compound; case; theory; result
otherwise clean InP(001)-2×4 with mixed dimers; "reaction AsH2C(CH3)3(g) + Cl* → AsHC(CH3)3* + HCl(g) (exchange with a surface group; the molecule's H atom bonds to the surface group's Cl atom, and the rest of the molecule stays on the surface) at a surface In atom, a neighbouring P bears H, 2.77 nm² cell"; r²SCAN+rVV10; "H-Cl distance at the transition state (a bond that the reaction forms) 1.50 Å; As-H distance at the transition state (a bond that the reaction breaks) 1.92 Å; In-Cl distance at the transition state (a bond that the reaction breaks) 2.77 Å; lower bound on the transition state's imaginary frequency 215 cm-1"
hydroxylated anatase-phase TiO2 (001), terminal OH site density 4.7 per nm²; reaction O-H* + ZrCl4 → O-ZrCl3* + HCl (first ligand exchange), 1.28 nm² surface cell; r²SCAN+rVV10; "H-Cl distance at the transition state (a bond that the reaction forms) 1.64 Å; Zr-O distance at the transition state (a bond that the reaction forms) 2.04 Å; O-H distance at the transition state (a bond that the reaction breaks) 1.12 Å; Zr-Cl distance at the transition state (a bond that the reaction breaks) 3.47 Å; lower bound on the transition state's imaginary frequency 81 cm-1"